DFT results

crystal & symmetry & case & method & M_tot(with vacancy) − M_tot(pristine) [Bohr magnetons] \\
\hline
InSb2Te4 & R-3m & neutral Te vacancy & r2SCAN+rVV10 & 0.00 \\
Si3As2O9 & I-43m, no. 217 & neutral oxygen-site vacancy (V_O) & r2SCAN & 0.00 \\
SrLa3Al4O12 & P4/mmm, no. 123 & neutral oxygen-site vacancy (V_O) & r2SCAN & -2.24 \\
RuTaO5 & P2/c, no. 13 & neutral oxygen-site vacancy (V_O) & r2SCAN & 0.00 \\